Task: estimate the hybrid DFT (HSE06) result for a neutral tungsten-site vacancy (V_W) in hexagonal WTa2N3 (P-6m2, #187) (24 atoms per supercell).
Answer: density of states within about 0.4 eV of the Fermi energy 0.178 states/eV per atom

Q: What does DFT (LDA) give for germanium at the gallium position (Ge_Ga) (6-fold site) in rhombohedral AlGa8Ni6 (R-3, #148) (sublattice concentration 1/16)?
A: The density of states within about 0.4 eV of the Fermi energy is 0.281 states/eV per atom.